Calculated properties

When Cd₃TeSe₂ (space group Cc) is calculated with r2SCAN+rVV10, the bulk modulus B0 is 50 GPa.

When VPt₄ (space group Cmmm) is calculated with DFT-r2SCAN, the bulk modulus B0 is 254 GPa.

We ran DFT-PBEsol on ZrTi₂S (space group Cmcm) and found that its bulk modulus B0 is 151 GPa.

When Ti₃Zn₂Ga (space group P4/mmm) is calculated with r2SCAN+rVV10, the bulk modulus B0 is 121 GPa.